First-principles data

RPBE//rev-vdW-DF2 run on CH3CNCH2 on the Al/Cu-terminated (101) facet of the θ phase of CuAl2 (remark: the same calculation in rev-vdW-DF2 missed its lab check) finished: formation energy E_f with respect to gaseous CH4, NH3 and H2 = 4.53 eV
rev-vdW-DF2 run on HCOO* on tmm-precovered Ru(0001) (2.9 tmm/nm²), 1.02 nm² cell, tmm: trimethylenemethane (remark: this method missed its lab check on clean surfaces) finished: formation energy E_f with respect to gaseous H2O, CH4 and H2 = 0.93 eV, adsorption energy relative to that on the clean surface (positive = destabilized) = 0.26 eV
r²SCAN+rVV10//rev-vdW-DF2 run on HCOO on Rh(211) precovered with C5HF6O2 (hfac) at 1.7 per nm², 1.78 nm² cell, hfac: hexafluoroacetylacetonate (remark: the same calculation in rev-vdW-DF2 missed its lab check on clean surfaces; the layer has a lower arrangement that the search missed; the search may have missed a lower arrangement of the layer; the slab's lower magnetic state isn't used) finished: formation energy E_f with respect to gaseous H2O, CH4 and H2 = 0.78 eV
optB88-vdW//rev-vdW-DF2 run on Zn(C2H5) on the (111) surface of platinum (remark: the same calculation in rev-vdW-DF2 missed its lab check) finished: ΔEf (vs. Zn(s), CH4(g), H2(g)) = 0.10 eV
HSE06 (relaxed in HSE06) run on F on O's site in amorphous In-Zn oxide (In:Zn = 2:1), at an O site originally bonded to In at 2.05 Å, In at 2.11 Å, In at 2.13 Å, Fermi level at the conduction band minimum, against ½F2 and ½O2 (remark: a learned potential made the glass; not checked against measurements; one site in one model; includes a lasting rearrangement of the glass) finished: charged-state formation energy (q = +1) = -1.29 eV
rev-vdW-DF2 run on atomic Si adsorbed on Ru/Si-terminated CsCl-type RuSi(110) precovered with 14.4 Si per nm², 0.97 nm² surface supercell (remark: this method missed its lab check on clean surfaces; the surface itself rearranges; an adsorbed state may be short-lived) finished: formation energy ΔEf with respect to gaseous SiH4 and H2 = 0.08 eV, adsorption energy relative to that on the clean surface (positive = destabilized) = 0.16 eV
r²SCAN run on an O vacancy near the interface of Al2O3 on As-terminated In0.5Ga0.5As(001), 5.2 Å into the amorphous Al2O3 from interface 1, the upper As-terminated (001) face of In0.5Ga0.5As against Al2O3, at a site bonded to 3 Al, Fermi level at the VBM of In0.5Ga0.5As, against O2 molecules (remark: one site in one model; not checked against measurements) finished: ΔHf (q = +1) = 6.10 eV
RPBE//rev-vdW-DF2 run on Ir(100) with adsorbed cyclo-CCH2CH2CCHCH2CHCH (remark: the same calculation in rev-vdW-DF2 missed its lab check) finished: formation energy ΔEf with respect to gaseous CH4 and H2 = 9.27 eV
HISS run on vacant O site near the interface of the ZrO2/SiO2 stack on the (001) face of Si, 4.7 Å into the amorphous ZrO2 from interface 3, the second interface of SiO2 with ZrO2, at a site bonded to 3 Zr, Fermi level at the VBM of Si, against O2 molecules (remark: one site in one model; the defect moves or rebonds away from this site; a lower structure may be missing; not checked against measurements) finished: ΔHf (q = +2) = 3.57 eV
HSE06 run on Al vacancy near the interface of Si3N4 on the polar faces of Al0.25Ga0.75N, 1.4 Å into the Al0.25Ga0.75N from interface 2, the N face, (000-1), of Al0.25Ga0.75N against Si3N4, at a site bonded to 4 N, Fermi level at the VBM of Al0.25Ga0.75N, against fcc Al (remark: one site in one model; includes a wider rearrangement of the stack; a hybrid's energy for a metal is a doubtful reference; not checked against measurements) finished: ΔHf (q = +3) = 3.79 eV, ΔHf (q = +2) = 5.14 eV, ΔHf (q = +1) = 6.37 eV, ΔHf (q = -1) = 10.33 eV
r²SCAN run on interstitial N near the interface of SiO2 on Si3N4, 1.7 Å into the amorphous SiO2 from interface 1, bonded to 3 Si at charge +1, bonded to 2 Si at charge -3, Fermi level at the VBM of amorphous Si3N4, against N2 molecules (remark: one site in one model; includes a wider rearrangement of the stack; the defect moves or rebonds away from this site; not converged with the cell's size; not checked against measurements) finished: ΔHf (q = 0) = 3.97 eV
HISS run on Si on C's site near the interface of SiO2 on 4H-SiC(11-20), 2.0 Å into the 4H-SiC from interface 1, at a site bonded to 4 Si, Fermi level at the VBM of 4H-SiC, against Si and graphite (remark: one site in one model; includes a wider rearrangement of the stack; not checked against measurements) finished: ΔHf (q = +2) = 0.73 eV, ΔHf (q = +1) = 1.68 eV, ΔHf (q = 0) = 2.70 eV, ΔHf (q = -1) = 6.35 eV, ΔHf (q = -2) = 10.25 eV
HSE06 run on an O vacancy near the interface of HfSiO4 on Si(001), 7.4 Å into the amorphous HfSiO4 from interface 2, the lower (001) face of Si against HfSiO4, at a site bonded to 1 Hf + 1 Si, Fermi level at the VBM of Si, against O2 molecules (remark: one site in one model; not checked against measurements) finished: ΔHf (q = +1) = 6.04 eV, ΔHf (q = 0) = 6.08 eV
HISS run on an O vacancy in amorphous In-Sn-Zn oxide (In:Sn:Zn = 1:1:1), mean over sites, Fermi level at the conduction band minimum, against ½O2 (remark: a learned potential made the glass; not checked against measurements; some of its traps are shallow in r2SCAN, and may ionise in a larger cell) finished: charged-state formation energy (q = 0) = 3.84 eV
HISS run on S on O's site near the interface of amorphous Al2O3 on monolayer MoS2, 3.6 Å into the amorphous Al2O3 from interface 1, at a site bonded to 3 Al, Fermi level at the VBM of monolayer MoS2, against orthorhombic S8 and O2 molecules (remark: one site in one model; not checked against measurements) finished: ΔHf (q = 0) = 4.32 eV
optB88-vdW//rev-vdW-DF2 run on SiH3 on the Si-terminated (111) surface of NiSi2 precovered with 13.0 Ni/nm², 1.15 nm² surface supercell (remark: the same calculation in rev-vdW-DF2 missed its lab check on clean surfaces) finished: formation energy ΔEf with respect to gaseous SiH4 and H2 = -1.60 eV, adsorption energy relative to that on the clean surface (positive = destabilized) = -0.93 eV
RPBE//rev-vdW-DF2 run on Al(N(CH3)2)2 adsorbed on Al/Rh-terminated RhAl(110) precovered with 11.9 Al per nm², 1.01 nm² cell (remark: the same calculation in rev-vdW-DF2 missed its lab check on clean surfaces) finished: E_f (vs. Al(s), CH4(g), NH3(g), H2(g)) = 3.12 eV, adsorption energy relative to that on the clean surface (positive = destabilized) = 0.00 eV
HISS run on V_O near the a-Al2O3/bixbyite-In2O3(001) interface, 4.1 Å into the amorphous Al2O3 from interface 2, at a site bonded to 3 Al, Fermi level at the VBM of bixbyite In2O3, against O2 molecules (remark: one site in one model; a nearby site is lower; a lower state of another sort isn't counted; not converged with the cell's size; a lower structure may be missing; not checked against measurements) finished: ΔHf (q = +2) = -3.00 eV
optB88-vdW//rev-vdW-DF2 run on atomic hydrogen adsorbed on the Si-terminated (10-12) surface of NbSi2 with 13.7 preadsorbed fluorine atoms per nm², 1.53 nm² surface supercell (remark: the same calculation in rev-vdW-DF2 missed its lab check on clean surfaces; the surface itself rearranges; may include a further rebuilding of the surface) finished: formation energy E_f with respect to gaseous H2 = -0.31 eV, adsorption energy relative to that on the clean surface (positive = destabilized) = 0.11 eV
RPBE//rev-vdW-DF2 run on CH adsorbed on Si-terminated tetragonal WSi2(112) precovered with 4.8 Cl per nm², 1.24 nm² cell (remark: the same calculation in rev-vdW-DF2 missed its lab check on clean surfaces) finished: formation energy ΔEf with respect to gaseous CH4 and H2 = 1.35 eV
RPBE//rev-vdW-DF2 run on HCO on Al/Co-terminated CoAl(110) with 3.3 preadsorbed Al(CH3) per nm², 0.91 nm² surface supercell (remark: the same calculation in rev-vdW-DF2 missed its lab check on clean surfaces) finished: formation energy E_f with respect to gaseous CH4, H2O and H2 = 1.64 eV, adsorption energy relative to that on the clean surface (positive = destabilized) = 0.04 eV
r²SCAN run on molecular N2 trapped interstitially in an amorphous In/Ga/Zn oxide, In:Ga:Zn = 1:1:2, next to a void, where at charge 0 it settles as molecular N2, both N atoms lacking metal bonds, Fermi level at the bottom of the conduction band, N2 gas as the reference state (remark: a learned potential made the glass; not checked against measurements; without dispersion; one site in one model) finished: charged-state formation energy (q = 0) = 0.96 eV
HISS run on missing O atom near the interface of SiO2 on a relaxed Si0.5Ge0.5(001) substrate, depth 3.1 Å in a-SiO2 from interface 1, 2-fold Si-coordinated site, EF = EV(Si0.5Ge0.5), O2 molecule as reference (remark: one site in one model; not converged with the cell's size; not checked against measurements) finished: ΔHf (q = +2) = 9.07 eV
HSE06 run on hydrogen interstitial defect in amorphous In-Ga-Sn oxide of metal composition In:Ga:Sn = 4:1:1, mean over 11 sites with 2 In in the first shell, EF at the CBM, with respect to ½H2 (remark: a learned potential made the glass; not checked against measurements) finished: defect formation energy for q = -1, with only the hydride counted at q = -1 = 1.45 eV